Computed values

When the reaction Ru(C2H5)Cp(CO)2* → Ru(cyclo[CCHCHCHCH])(C2H5)(CO)2* + H* on Ru(0001) precovered with 3.8 NH per nm² (1.59 nm² cell) is calculated with RPBE//rev-vdW-DF2 (remark: the barrier may be too high, as the path starts above the reactants' lowest state; the reactant is unbound in this method, so this means little), the intrinsic activation energy of the surface step, from the adsorbed reactant is 0.57 eV.

When an O atom (bonded to 2 In, 1 Ga and 1 Zn; 3.23 Å from the defect) at an O vacancy holding two H (charge 0; as two H on metals; the missing O was bonded to 1 Ga and 2 Zn; nearest metals Zn at 1.5 Å, Zn at 2.7 Å, Zn at 2.8 Å, Zn at 3.5 Å and Ga at 3.5 Å) in non-crystalline InGaZnO<sub>4</sub> is calculated with r²SCAN (remark: such values missed their lab check; a learned potential made the glass; the structure isn't a minimum in HSE06; includes a lasting rearrangement of the glass), the ¹⁷O quadrupolar coupling constant C_Q is -1.59 MHz and the EFG tensor asymmetry is 0.77.

We ran r²SCAN+rVV10 on wurtzite-type AlN with calcium substituted on 16.7% and silicon on 16.7% of the cation sites ((0001) film at -1% biaxial strain, one quasi-random Al32Ca8Si8N48 cell, single domain) (remark: functionals disagree widely) and found that its frozen-ion piezoelectric constant e33 is -0.50 C/m² and its internal-strain term of e33 is 1.34 C/m².

When the reaction O-H* + SiMe2(tBu)(NMe2) → O-SiMe2(tBu)* + HNMe2 (SiMe2(tBu)(NMe2) = (tert-butyl)(dimethylamino)dimethylsilane) on a-Al<sub>2</sub>O<sub>3</sub> with a surface OH coverage of 7.2 per nm² (1.11 nm² cell, gas at 10 Pa) is calculated with transition-state theory on ωB97M-V//r²SCAN+rVV10 (remark: r2SCAN+rVV10 missed its lab check on sticking probabilities; one patch of a glass that a learned potential made; the saddle may be that of another motion; the slab has a lower form), the log₁₀ of the net reaction rate per surface site (s⁻¹) at 150 °C, side reactions ignored is -6.9, the log₁₀ of the net reaction rate per surface site (s⁻¹) at 250 °C, side reactions ignored is -6.3, the log₁₀ of the net reaction rate per surface site (s⁻¹) at 350 °C, side reactions ignored is -5.9 and the log₁₀ of the net reaction rate per surface site (s⁻¹) at 450 °C, side reactions ignored is -5.7.

When gaseous SiH3(tBu) (name: (tert-butyl)silane) is calculated with ωB97M-V//ωB97X-D3(BJ), the E(cation//cation) − E(cation//neutral) is -0.93 eV.

We ran B2GP-PLYP-D3(BJ)//ωB97X-D3(BJ) on the ionizing electron–AlCl(NCO) collision in the gas phase that yields the AlCl cation, a neutral NCO fragment and 2 free electrons (remark: not checked against measurements) and found that its E<sub>th</sub> (thermochemical, 0 K) is 12.43 eV.

When Ti at the coincidence interface of Ru(0001) with Ti(0001) (substituting on the most open Ru site, one solute atom per 1.01 nm², matched at 16:13 surface cells, rotated by 13.9°, Ti strained by 2.2% and 2.2%) is calculated with r²SCAN (remark: not checked against measurements; an idealized interface, with no sites tried inside the Ti), the segregation energy from substitutional solution in bulk ruthenium (negative when the solute is bound) is 0.32 eV.

We ran PBEsol on rescaled r²SCAN geometries on a freestanding NW (wire axis ∥ [100], D = 0.46 nm) of Ag [Fm-3m] (4 atoms per repeat, 300 K, current along the wire) (remark: not checked against measurements) and found that its ballistic conductance is 3.00 G₀, its area-normalized ballistic conductance is 1.42 ×10¹⁵ S/m², its ballistic conductance per area normalized to the bulk value is 1.63 and its relative conductivity σ/σ<sub>bulk</sub> (constant-τ approximation, same τ for both) is 1.09.

We ran BEEF-vdW on rescaled rev-vdW-DF2 geometries on N_Cu in the outermost atomic layer of Cu(100) (N relaxes off the site) (remark: the same calculation in rev-vdW-DF2 missed its lab check on pure metals) and found that its E<sub>form</sub>(N_Cu) with respect to NH<sub>3</sub>(g) − 3/2 H<sub>2</sub>(g) and solid Cu is 2.33 eV and its ΔE<sub>seg</sub> (this site minus the equivalent site at 5.4 Å depth) is -1.24 eV.

We ran r²SCAN on a Zn atom (bonded to 5 O; 3.13 Å from the defect) at an O vacancy (charge +2; the missing O was bonded to 3 Ga; nearest metals Ga at 2.0 Å, Ga at 2.2 Å, Ga at 2.4 Å, Zn at 3.1 Å and Ga at 3.1 Å) in a-Ga-Zn-O (cation ratio Ga:Zn = 2:1) (remark: not checked against measurements; a learned potential made the glass; without the cell's charged background, about 0.2 eV higher per unit of positive charge; with the core hole its sign may differ) and found that its initial-state zinc 1s core-electron binding energy minus its mean value in the film without defects is -0.28 eV and its initial-state chemical shift of the Zn 1s XPS binding energy from the same atom's defect-free value is -0.11 eV.

When titanium incorporated on the silicon sublattice (Ti<sub>Si</sub>) in 4H-CSi (in its lowest form at each charge) is calculated with HSE06 (remark: not checked against measurements), the acceptor ionization energy (0/−1) is 3.01 eV, the pressure coefficient of ε(0/-1) − E<sub>V</sub> is 15 meV/GPa and the rate of change with pressure of E<sub>C</sub> − E<sub>T</sub> for the (0/-1) level is -12 meV/GPa. Experiment gives CSi (4H, P63mc) a defect level below the conduction band of 0.11 eV (for Ti, acceptor, electron trap, one of two levels).

We ran LAK on r²SCAN geometries on an O atom (bonded to 3 Ga; 3.33 Å from the defect) at an O vacancy (charge +2; the missing O was bonded to 3 Ga; nearest metals Ga at 2.4 Å, Ga at 2.5 Å, Ga at 2.6 Å, Ga at 3.5 Å and Ga at 3.5 Å) in non-crystalline Ga<sub>2</sub>O<sub>3</sub> (remark: such values missed their lab check; a learned potential made the glass; includes a lasting rearrangement of the glass) and found that its ¹⁷O quadrupolar coupling constant C_Q is 5.29 MHz.

We ran r²SCAN+rVV10 on monoclinic (P21/c) HfO2 with La on 6.25% of the cation sites and compensating vacancies on 1.56% of the O sites (clamped to the polar phase's (001) plane at -2% biaxial strain, in its own lowest orientation, one quasi-random Hf30La2O63 cell) and found that its average QTAIM atomic charge of La is 2.12 e, its average QTAIM atomic charge of Hf is 2.71 e and its average QTAIM atomic charge of O is -1.36 e.

When Hf–O bond cleavage by H<sub>3</sub>PO<sub>4</sub> in the hafnium silicate cluster model Hf(OH)<sub>3</sub>-OSi(OH)<sub>3</sub> in aqueous solution (3 further explicit waters, etchant at 1 mol/L, a path on which the metal first binds the new group) is calculated with ωB97M-V/SMD//B3LYP-D4 (remark: this method missed its lab check; includes the metal's uptake of water; the metal may hold too few waters; forms with a further bridge, which can be much lower, were left out), the electronic energy of the pre-reaction complex with respect to the separated reactants is -164.5 kJ mol⁻¹, the ΔE‡_el (separated reactants → TS1, Hf-O bond formation) is -125.4 kJ mol⁻¹, the electronic energy of the 1st intermediate (target bond intact, non-water ligand added to the metal) minus the sum of the electronic energies of the isolated reactants is -189.8 kJ mol⁻¹, the TS2 electronic energy (H transfer, vs. free reactants) is -152.5 kJ mol⁻¹, the electronic energy of the second reaction intermediate referenced to the free reactants (before bond cleavage, metal bearing a new non-water ligand) is -156.3 kJ mol⁻¹ and the electronic energy of TS3 (Hf-O bond cleavage) relative to the separated reactants is -129.8 kJ mol⁻¹.

When gaseous ScH(vinyl)2 (name: hydridodivinylscandium) is calculated with binary-encounter-Bethe (BEB) theory on Hartree-Fock orbitals with an ωB97M-V threshold (remark: not checked against measurements; Hartree-Fock's electronic state may differ from DFT's), the electron-impact ionisation rate coefficient for Maxwellian electrons at kT = 2 eV is 5.4e-16 m³/s, the electron-impact ionisation rate coefficient for Maxwellian electrons at kT = 3 eV is 4e-15 m³/s, the electron-impact ionisation rate coefficient for Maxwellian electrons at kT = 5 eV is 2.3e-14 m³/s and the electron-impact ionisation rate coefficient for Maxwellian electrons at kT = 10 eV is 1.1e-13 m³/s.

When bulk ZnO (P63mc) in which gallium occupies 6.25% of the zinc positions (impurity density 2.6×10²¹ cm⁻³) (periodic array of neutral dopants, at the undoped r2SCAN lattice, no spin-orbit coupling) is calculated with HSE06 on r²SCAN geometries (remark: not checked against measurements), the doped-to-undoped band velocity ratio at the Fermi surface, corrected for supercell band folding is 1.04, the unfolded-band spectral weight at k<sub>F</sub> is 97 %, the Ga-derived fraction of the band at the Fermi level E<sub>F</sub> is 5.3 % and the percentage contribution of the replaced atom to the undoped band at the Fermi level is 2.7 %.

We ran PBEsol on HSE06 geometries on a Si dangling bond (backed by three N) (charge 0; spin moment 1 μB; 2.3 Å into the amorphous Si3N4 from the interface; nearest its centre are Si at 0.0 Å, N at 1.7 Å and N at 1.8 Å) in a stack of model structure 2 for Si<sub>3</sub>N<sub>4</sub> capped with SiO<sub>2</sub> (remark: atoms' shifts narrowly missed their lab check; one small model of the interface) and found that its initial-state Si 2p binding energy shift due to the defect, for a single atom 2.9 Å from the defect centre is 0.00 eV, its initial-state Si 2p binding energy shift due to the defect, for a single atom 3.1 Å from the defect centre is 0.00 eV, its initial-state N 1s binding energy shift due to the defect, for a single atom 3.2 Å from the defect centre is 0.06 eV, its initial-state Si 2p binding energy shift due to the defect, for a single atom 3.3 Å from the defect centre is -0.02 eV, its initial-state N 1s binding energy shift due to the defect, for a single atom 3.4 Å from the defect centre is 0.01 eV and its initial-state N 1s binding energy shift due to the defect, for a single atom 3.6 Å from the defect centre is 0.00 eV.

We ran r²SCAN+rVV10 on the reaction Ru(PhEt)(Et-chd·H)* + H2 → RuH(PhEt)(Et-chd·H)* + H* (with that H on an atom that held the fragment) on noncrystalline SiO<sub>2</sub> having OH at an areal density of 4.1 per nm², plus the surface species produced by O-H* + Ru(PhEt)(Et-chd) → O-Ru(PhEt)(Et-chd·H)* (1.45 nm² cell) (remark: not checked against measurements; a lower path may exist; one patch of a glass that a learned potential made; other bonds change too; the precursor's own reaction is doubtful; the saddle may be that of another motion; the slab has a lower form) and found that its activation energy from the adsorbed state is 0.83 eV and its transition-state energy referenced to the reactants at infinite separation is 0.75 eV.

When the etch step *NH + HF(g) → F (on 1 Ga) + *NH-H (HF splitting its H-F bond) on GaN(10-10), with one F on each top Ga and one H on each top N (0.99 nm² cell) is calculated with transition-state theory on r²SCAN+rVV10 (remark: not checked against measurements), the log10 reaction rate (s⁻¹ per free site, from gas, 1 Torr, 25 °C) is -14.9, the log10 reaction rate (s⁻¹ per free site, from gas, 1 Torr, 250 °C) is -7.5, the log10 reaction rate (s⁻¹ per free site, from gas, 1 Torr, 600 °C) is -3.5, the log10 of the forward rate constant (s⁻¹) at 25 °C, starting from the adsorbed reactant is -14.6, the log10 of the forward rate constant (s⁻¹) at 250 °C, starting from the adsorbed reactant is -3.1 and the log10 of the forward rate constant (s⁻¹) at 600 °C, starting from the adsorbed reactant is 3.0.

We ran HSE06 on r²SCAN geometries on an In atom (bonded to 6 O; 3.44 Å from the defect) at interstitial H (charge +1; as a hydroxyl; nearest metals Zn at 2.3 Å, Zn at 2.5 Å, Ga at 2.5 Å, In at 2.9 Å and Ga at 3.0 Å) in In-Ga-Zn oxide (amorphous, 1:1:2 metal atomic ratio) (remark: such values missed their lab check, which had only other elements; a learned potential made the glass) and found that its C_Q(¹¹⁵In) is -184 MHz.

When a Zn atom (bonded to 4 O; 3.74 Å from the defect) at interstitial H (charge -1; as H on metal; nearest metals Zn at 1.6 Å, Zn at 1.8 Å, In at 2.2 Å, Zn at 2.6 Å and Zn at 3.4 Å) in a-In-Zn-O (cation ratio In:Zn = 1:3) is calculated with HSE06 on r²SCAN geometries (remark: such values missed their lab check; a learned potential made the glass; usually not the lowest form at this charge; includes a lasting rearrangement of the glass), the ⁶⁷Zn quadrupole coupling constant (C_Q) is 20.4 MHz.

When a rhodium interstitial (Rh<sub>i</sub>) in Si-I (charge 0, spin 1/2, about C2v symmetry, nucleus: Si with 4 Si at 2.36 to 2.39 Å and 1 Rh at 2.73 Å, 2.73 Å from the atom with the most spin, mean of 4 alike) is calculated with HSE06 (remark: sensitive to the k-mesh), the Voronoi atomic spin population ρ is 0.015 electrons, the PAW-sphere s spin population of the atom is 0.001 electrons and the integrated d spin density inside the atomic PAW sphere is 0.004 electrons.

We ran DD-RSH-CAM on carbon incorporated on the fluorine sublattice (C<sub>F</sub>) in rhombohedral FOY and found that its maximum stable charge state is 5 e and its q<sub>min</sub> (lowest stable charge state) is -3 e.

When an O atom (bonded to 3 In; 3.88 Å from the defect) at interstitial H (charge -1; as H on metal; nearest metals Zn at 1.6 Å, In at 2.1 Å, In at 3.1 Å, In at 3.6 Å and Zn at 3.6 Å) in a-In-Zn-O (cation ratio In:Zn = 2:1) is calculated with r²SCAN (remark: not checked against measurements; a learned potential made the glass; usually not the lowest form at this charge; without the cell's charged background, about 0.2 eV higher per unit of positive charge; with the core hole its sign may differ), the initial-state oxygen 1s core-electron binding energy minus its mean value in the film without defects is -0.60 eV and the initial-state chemical shift of the O 1s XPS binding energy from the same atom's defect-free value is -0.01 eV.

When tris(tert-butoxy)(hydroxy)silane adsorbed on a-Si<sub>3</sub>N<sub>4</sub> with an areal density of 4.3 per nm² for NH<sub>2</sub> and 4.3 per nm² for NH (1.16 nm² cell) is calculated with transition-state theory on rev-vdW-DF2//r²SCAN+rVV10 (remark: not checked against measurements; crowded by its periodic images; one patch of a glass that a learned potential made; the slab has a lower form), the Arrhenius E<sub>des</sub> for intact molecular desorption at 250 °C is 1.23 eV, the common logarithm of k<sub>des</sub> in s⁻¹ for the molecularly adsorbed species leaving intact at 150 °C is 5.0, the common logarithm of k<sub>des</sub> in s⁻¹ for the molecularly adsorbed species leaving intact at 250 °C is 7.8, the common logarithm of k<sub>des</sub> in s⁻¹ for the molecularly adsorbed species leaving intact at 350 °C is 9.7 and the common logarithm of k<sub>des</sub> in s⁻¹ for the molecularly adsorbed species leaving intact at 450 °C is 11.1.

When Sr-doped, O-deficient tetragonal ZrO<sub>2</sub> (P42/nmc) with Sr on 3.12% of cation sites and compensating vacancies on 1.56% of O sites (clamped to the polar phase's (111) plane at +3% biaxial strain, in its own lowest orientation, one quasi-random Zr31SrO63 cell) is calculated with r²SCAN+rVV10 (remark: this method missed its lab check; the tetragonal cell is distorted, and is tetragonal only on average), the ΔE relative to the polar Pca2_1 film is -3.8 meV per formula unit.

When HfNi<sub>4</sub>P<sub>2</sub> [P4<sub>2</sub>/mnm] (r2SCAN structure) is calculated with r²SCAN with spin–orbit coupling + Boltzmann transport with a constant mean free path (remark: the same calculation in r2SCAN missed its lab check), the single-band carrier concentration at 295 K from the absolute value of the mean R<sub>H</sub> is 11.1 ×10²² cm⁻³ and the 295 K Hall mobility per nm of MFP is 0.456 cm²/(V s).

When the reaction SiMe3(NEt2) → C7H18NSi* + H* (by C-H scission, on the surface's metal atoms; SiMe3(NEt2) = (diethylamino)trimethylsilane) on bare TiN(100) slab (1.16 nm² cell, gas at 10 Pa) is calculated with transition-state theory on optB88-vdW//r²SCAN+rVV10 (remark: r2SCAN+rVV10 missed its lab check on sticking probabilities; assumes that the H is carried off; with estimated vibrations), the log₁₀ of the net reaction rate per surface site (s⁻¹) at 150 °C, side reactions ignored is -10.0, the log₁₀ of the net reaction rate per surface site (s⁻¹) at 250 °C, side reactions ignored is -8.4, the log₁₀ of the net reaction rate per surface site (s⁻¹) at 350 °C, side reactions ignored is -7.3 and the log₁₀ of the net reaction rate per surface site (s⁻¹) at 450 °C, side reactions ignored is -6.4.

When an ordered monolayer of the amine C6H7N (R-NH2 → RNH2*, R = phenyl) on bare anatase TiO2(101) (3.45 molecules per nm², 2 per cell) is calculated with rev-vdW-DF2 (remark: this kind of calculation missed its lab check; such changes were mostly too negative), the vacuum level shift ΔE<sub>vac</sub> on coating, excluding band bending is -1.76 eV.

We ran r²SCAN on manganese-doped Hf<sub>0.5</sub>Zr<sub>0.5</sub>O<sub>2</sub>, antipolar orthorhombic phase (Pbca), 9.38% of cation sites doped, 4.69% of oxygen sites vacant as compensation (stress-free, one quasi-random Zr15Hf14Mn3O61 cell) (remark: not checked against measurements) and found that its ΔE relative to the polar Pca2_1 phase is -13.3 meV per formula unit.

We ran unimolecular rate theory on ωB97M-V//PBE0-D3(BJ) on gaseous SiBr3N(CH3)2 (10 Pa in 100 Pa of N2) (remark: this method missed its lab check on main-group rates) and found that its log10 of the upper limit to the total single-step unimolecular decomposition rate in s⁻¹ at 100 °C is -30.5, its log10 of the upper limit to the total single-step unimolecular decomposition rate in s⁻¹ at 200 °C is -20.4, its log10 of the upper limit to the total single-step unimolecular decomposition rate in s⁻¹ at 300 °C is -13.5, its log10 of the upper limit to the total single-step unimolecular decomposition rate in s⁻¹ at 400 °C is -8.6 and its minimum possible temperature for the overall single-step unimolecular decomposition rate to reach 0.01 s⁻¹ is 605 °C.

We ran HSE06 band edges on the r²SCAN+rVV10 line-up on a ferroelectric Pca2_1 HfO<sub>2</sub>(001) film sandwiched between Ti-terminated TiN(111) electrodes under short-circuit conditions (6 cation planes thick, rock-salt TiN strained to fit the film, abrupt single-domain model, polarization counted from cubic fluorite) (remark: this method missed its lab check; the film is so thin that its interfaces distort its middle) and found that its E<sub>C</sub> − E<sub>F</sub> at the interface that the polarisation points away from is 1.55 eV, its electron SBH at the interface on the head side of the polarization vector is 1.62 eV, its hole injection barrier at the electrode from which the polarization points away is 4.57 eV and its hole barrier height for polarization directed toward the interface is 4.50 eV.